Simulation summary

Q: What does PBEsol on r2SCAN geometries give for Pt dissolved in hexagonal Ti<sub>5</sub>Si<sub>3</sub> (No. 193) (chemical-potential range limited by precipitation of the pure elements or by vacancies forming spontaneously, without other compounds as competing phases) (remark: not checked against measurements; a lower electronic state may exist)?
A: The Ti-rich equilibrium activation enthalpy of interstitial diffusion, with its most stable site as the zero of energy is 2.28 eV and the Si-rich equilibrium activation enthalpy of interstitial diffusion, with its most stable site as the zero of energy is 1.72 eV.